Q: What does HSE06 on r2SCAN geometries give for an O atom (bonded to 1 In, 1 Ga and 1 Zn; 2.46 Å from the defect) at interstitial H (charge +1; as a hydroxyl; nearest metals Zn at 2.4 Å, Zn at 2.4 Å, Ga at 2.7 Å, In at 2.9 Å and Zn at 3.4 Å) in amorphous InGaZnO4 of low density (4.75 g/cm³) (remark: such values missed their lab check; a learned potential made the glass)?
A: The ¹⁷O quadrupole coupling C_Q (eQV_zz/h) is 5.36 MHz.